| Crystal | Symmetry | System | Theory | Remark | Result |
|---|---|---|---|---|---|
| a-In–Ga–Zn–O with cation ratio In:Ga:Zn = 5:1:3 | - | In atom (with a share of the trapped electrons; neighbours O at 2.07, 2.22, 2.23, 2.36 and 2.42 Å; nearest metal In at 3.01 Å; 2.06 Å from the defect) at an O vacancy (charge 0; the missing O was bonded to 4 In; nearest metals In at 1.7 Å, In at 1.9 Å, In at 2.1 Å, In at 2.6 Å and Zn at 3.2 Å) | LAK ΔSCF on r²SCAN geometries | not checked against measurements; a learned potential made the glass; it may ionize in a larger cell | In 3d binding energy relative to the average for indium in the defect-free film -0.28 eV |
| Ba7Al4Ge9 | Fmm2 | r2SCAN structure, axes c < a < b | PBEsol + Boltzmann transport with a constant mean free path | not checked against measurements | [ρ(B) − ρ(0)]/ρ(0) (orbital, B ⊥ J, mean of three axes, Bλ = 100 T nm) 3.5 %; [ρ(B) − ρ(0)]/ρ(0) (orbital, B ⊥ J, mean of three axes, Bλ = 1000 T nm) 110 %; orbital contribution to the longitudinal magnetoresistance at Bλ = 100 T nm, averaged over x, y and z 1.2 %; orbital contribution to the longitudinal magnetoresistance at Bλ = 1000 T nm, averaged over x, y and z 18 % |
| am-In2O3 | - | O atom (of a hydroxyl; neighbours In at 2.20 Å (which has 5 O), In at 2.21 Å (5 O), In at 2.62 Å (6 O); H at 0.995 Å; 1.0 Å from the defect) at interstitial H (charge +1; as a hydroxyl; nearest metals In at 2.6 Å, In at 2.7 Å, In at 2.8 Å, In at 2.9 Å and In at 3.1 Å), 1 eV broadening, energy scale calibrated to ZnO's measured peak | LAK with a full core hole on r²SCAN geometries | not checked against measurements; a learned potential made the glass | maximum cross-section σ_max of the 1st of 2 O K-edge absorption peaks 0.74 Mb; O K-edge XANES peak height (absolute cross section, 2nd of 2 peaks) 1.19 Mb |
| oxygen vacancy with 2 neighboring O replaced by 2 N near the interface between amorphous SiO2 and amorphous InGaZnO4 (model 2) | - | 3.2 Å into the amorphous InGaZnO4 from interface 1 | r²SCAN | one site in one model; a nearby site is lower; a lower state of another sort isn't counted; a lower structure may be missing; the defect moves or rebonds away from this site; includes a wider rearrangement of the stack; an unsure charge correction; not checked against measurements | reaction energy for passivation with N2 and O2 molecules as sources and sinks of atoms (negative if exothermic), EF at mid-gap of amorphous InGaZnO4 3.75 eV |
| BN | F-43m | Cu in an interstitial position, charge -1 | r²SCAN | - | interatomic distance r(Cu–N) to the 4th closest N atom 1.96 Å; Cu–N stretching force constant for the 4th nearest N atom 6.7 eV/Å² |
| formation of SiH3 and H2 from SiH4 and a free H atom via gas-phase abstraction | - | - | transition-state theory with Eckart tunneling on PW6B95-D3(BJ)//ωB97X-D3(BJ) | - | base-10 logarithm of the limiting high-pressure rate constant k∞ in cm³ molecule⁻¹ s⁻¹ at 100 °C -10.9; base-10 logarithm of the limiting high-pressure rate constant k∞ in cm³ molecule⁻¹ s⁻¹ at 200 °C -10.7; base-10 logarithm of the limiting high-pressure rate constant k∞ in cm³ molecule⁻¹ s⁻¹ at 300 °C -10.5; base-10 logarithm of the limiting high-pressure rate constant k∞ in cm³ molecule⁻¹ s⁻¹ at 400 °C -10.3 |
| vacancy-compensated Ca-doped Pca2₁ Hf0.5Zr0.5O2, Ca on 3.12% of cation sites and vacancies on 1.56% of O sites | - | (001) film at -1% biaxial strain, one quasi-random Zr16Hf15CaO63 cell, lowest unconstrained path found for polarization reversal in 32 formula units | r²SCAN | not checked against measurements | polarization switching barrier 32.4 meV per formula unit |
| gas-phase reaction [GaMe2(SMe)]2 → 2 GaMe2(SMe) | - | - | a collision-limit estimate on ωB97M-V//PBE0-D3(BJ) | not checked against measurements | log10 of the upper limit to the high-pressure-limit rate constant (s⁻¹) at 200 °C 5.0; log10 of the upper limit to the high-pressure-limit rate constant (s⁻¹) at 300 °C 7.5; log10 of the upper limit to the high-pressure-limit rate constant (s⁻¹) at 400 °C 9.3 |
| wurtzite CdSe | - | Ni in an interstitial position | DD-RSH-CAM | a lower state may be missing; this method missed its lab check on levels | no-phonon line energy for hole trapping by the defect in charge state +1 1.59 eV |
| gaseous Mo(CO)5(PMe3) | - | name: pentacarbonyl(trimethylphosphine)molybdenum | ωB97M-V//ωB97X-D3(BJ) | not checked against measurements; more diffuse functions might bind the anion more; the ion is at best metastable | anion vertical detachment energy 0.01 eV |
| adsorbate-free Cu(111) | - | reaction Mo(CO)6 → Mo(CO)5* + CO* (dissociative adsorption), 0.88 nm² cell | RPBE//r²SCAN+rVV10 | not checked against measurements | ΔE_ads before reaction (negative if bound) 1.85 eV; reaction energy with the separated reactants as the zero of energy, to the product 0.74 eV; ΔE_rxn from the separated reactants to the product, at the most favourable site found 0.68 eV |
| gas-phase DEA channel SbH2(NH2) + e⁻ → SbH2⁻ + NH2 | - | - | ωB97M-V//ωB97X-D3(BJ) | not checked against measurements | 0 K thermochemical threshold energy 1.22 eV |
| F-43m phase of GaAs with S-for-As substitution at 6.25% of the As positions (doping level 1.4×10²¹ cm⁻³) | - | periodic array of neutral dopants, at the undoped r2SCAN lattice, no spin-orbit coupling | r²SCAN | the same calculation in HSE06 missed its lab check | Moss–Burstein shift from rigid-band filling of the pure host to the same electron concentration 0.962 eV; optical effective mass m*_opt from rigidly filling the undoped host's conduction band with as many electrons 0.234 m_e; unscreened ħω_p (undoped host, rigid bands, same electron concentration) 2.84 eV |
| gas-phase EI fragmentation pathway PCl2(SH) + e⁻ → PCl(SH) + Cl⁺ + 2e⁻ | - | - | r²SCAN-D4//ωB97X-D3(BJ) | not checked against measurements | 0 K thermochemical threshold energy 16.23 eV |
| clean ruthenium (0001) surface | - | reaction SiMe2(tBu)(NMe2) → C8H20NSi* + H* (by C-H scission; SiMe2(tBu)(NMe2) = (tert-butyl)(dimethylamino)dimethylsilane), 1.01 nm² cell | r²SCAN+rVV10 | - | partial charge of the reacting Ru atom at the transition state from Bader analysis 0.06 e; partial charge of the reacting C atom at the transition state from Bader analysis -0.95 e; partial charge of the reacting H atom at the transition state from Bader analysis -0.01 e |
| D019 Al3Y(0001) with one adsorbed F atom per cell | - | 137 Å² surface cell | LAK + Boltzmann transport | the same calculation in r2SCAN missed its lab check on pure metals; includes a change of the whole surface's reconstruction | drift-momentum loss fraction 1 − p on electron scattering (specular = 0) 0.657; thickness-normalized surface resistivity contribution, Δρ·t per surface, thick film 37.67 μΩ cm nm; diffuse surface scattering cross section per defect 46.8 Å²; added resistivity × thickness versus the clean surface, scaled to one defect per nm² 26.80 μΩ cm nm |